[SevenNet-0+D3(BJ) (machine-learned potential)] SnHgSe₂ (tin mercury selenide) (#160), sheet, 1-layer: E_form = -0.1 eV atom⁻¹
[r2SCAN+D3(BJ)] NbSiSe (P4/nmm): E_form = -0.8 eV atom⁻¹
[MACE-MPA-0 (machine-learned potential)] Co₂IrNi₃GeSi₅ (#25): E_form = -0.4 eV atom⁻¹
[DFT (PBEsol)] K3Ag3Sb2 (R-3m): E_form = -0.3 eV atom⁻¹
[HSE06 hybrid DFT] BaPb₃Cu₄Te₈ (barium lead copper telluride) (#107) (remark: doubtful: it includes the strain energy of another functional's geometry): E_form = -0.4 eV atom⁻¹
[r2SCAN meta-GGA] SnSi₃C (#8): E_form = 0.4 eV atom⁻¹
[MS-PBEl] tetragonal CePdAl₃ (remark: doubtful: it includes the strain energy of another functional's geometry): E_form = -0.7 eV atom⁻¹
[r2SCAN+rVV10] In₇Te₁₀ (indium telluride) (#155) (remark: doubtful: it includes the strain energy of another functional's geometry): E_form = -0.4 eV atom⁻¹